Simulation summary

compound & space group & system & functional & result & measured \\
\hline
CuAu-ordered InGaSb2 & P-4m2 & - & mBJ & calculated energy gap 0.44 eV & Ga0.5In0.5Sb (alloy, F-43m): band gap 0.34 eV \\
barium strontium titanium oxide Ba2SrTi3O9 & P-3m1 & uniaxial strain ε = -3% along [11-20] & rigid-ion Morse (force field) & average volume per atom 12.4 Å³ per atom & - \\
FeBC & P63mc & +1% isotropic strain within the (11-20) plane & r²SCAN+rVV10 & net magnetic moment μ 0.99 Bohr magnetons per atom & - \\
NaNbS2 & P63/mmc & -2.25% biaxial strain in the (0001) plane & rVV10 & lowest optical phonon frequency at Γ (imaginary shown as negative) 55.60 1/cm & - \\
lead yttrium niobium oxide Pb2YNbO6 & Fm-3m & - & DFT (PBEsol) & ΔEf -2.28 eV atom⁻¹ & - \\
GaAlAsSb & R3m & - & SevenNet-l3i5 (machine-learned potential) & Voigt–Reuss–Hill shear modulus 24.53 GPa; E_VRH 63.66 GPa; C11 88.92 GPa; C12 36.83 GPa; C13 31.58 GPa; C33 94.21 GPa & - \\
intermetallic CoCu & P-6m2 & lattice fixed to that of CoPd & r2SCAN meta-GGA & calculated energy gap 0.00 eV & - \\
Mn3SeO6 & R3 & - & DFT (PBEsol) & ΔEf -1.30 eV atom⁻¹ & - \\